DFT results

At the DFT (PBEsol) level, KNaBa2Br6 (R3) (-0.75% biaxial strain in the (0001) plane) (remark: without LO-TO splitting) shows a highest zone-center phonon frequency of 137 cm-1.
According to DFT (r2SCAN), CuHg2GaSe4 (I-42m) (remark: without LO-TO splitting) has a highest zone-center phonon frequency of 224 cm-1.